Simulation summary

| Compound | System | Theory | Remark | Surface energy (mean of both faces, relative to the crystal and free HF at 0 K) [J/m^2] | Energy with respect to the bulk monoclinic (P21/c) phase and isolated HF at 0 K [meV per cation] | Mean HF uptake energy per molecule, relative to the adsorbate-free film (negative if downhill) [eV] |
|---|---|---|---|---|---|---|
| free-standing HfO2 slab (parent phase: monoclinic P21/c, orientation: (100), cation layers: 6) | with 1 HF taken up on each face per 27 Å² cell | r2SCAN on r2SCAN+rVV10 geometries | not checked against measurements | 0.53 | 148.7 | -2.444 |